Calculations on Ca₆Si₂O (Fm3̄m) with SevenNet-l3i5 (machine-learned potential) yield a bulk modulus of 44 GPa. With HISS, we obtain for MnP-type zirconium monotelluride a theoretical band gap of 0.00 eV. With HSE06, we obtain for GaCo₃Sc₂ (R3̄m) a volume of 13.9 Å³ per atom. With optPBE-vdW, we obtain for Cu2AuIn (P4/mmm) (remark: without LO-TO splitting) a highest zone-center phonon of 171 cm⁻¹. With HSE06, we obtain for Sn₂SeTe (Pmmn) (with the lattice vectors of Pb₂SeTe) a density of states within about 0.2 eV of the Fermi level of 0.035 states/eV per atom. With LDA, we obtain for NbLiTe₂ (P6₃/mmc) (remark: without LO-TO splitting) a highest zone-center phonon of 356 cm⁻¹. With r2SCAN, we obtain for Au₅PtCr₂ (I4/mmm) a density of 16.04 g/cm³, a mean distance to the nearest neighbour of 2.858 Å, a lattice constant a of 5.753 Å, a lattice constant c of 8.031 Å and a mean distance from the Pt site to its 12 nearest neighbours of 2.864 Å. With r2SCAN, we obtain for HgCdSe₂ (P4/mmm) a density of states within about 0.4 eV of the Fermi level of 0.270 states/eV per atom and a highest zone-centre vibration of the computed cell of 163.6 cm⁻¹. With vdW-DF3-opt2, we obtain for In3GaAlN5 (R3m) a volume of 13.8 Å³ per atom. Calculations on ZrAs₂O₆F₂ (P3̄m1) (at 4 gigapascals) with HSE06+D3 yield a theoretical smallest direct gap of 5.702 eV. With HSE06, we obtain for beta-gallium(III) oxide ((001) plane strained biaxially by -1%) a theoretical band gap of 4.29 eV. In the lab, unstrained Ga2O3 (C2/m) shows a band gap of 4.8 eV. With PET-OMAD-S (machine-learned potential), we obtain for AlKS₂ (R3̄m) a lowest optical phonon at the zone centre (negative if imaginary) of 117.7 cm⁻¹, a mean lattice thermal conductivity at 300 K of 4.782 W/(m K), a lattice thermal conductivity across the c axis at 300 K of 5.457 W/(m K), a lattice thermal conductivity along the c axis at 300 K of 3.432 W/(m K) and a mean lattice thermal conductivity at 300 K with a single isotope of each element of 4.814 W/(m K).